{"compound": "AgAuB2C2", "space_group": "P-3m1", "method": "r2SCAN+rVV10", "density of electronic states g(E) within roughly 0.2 eV on either side of the Fermi level [states/eV per atom]": 0.209}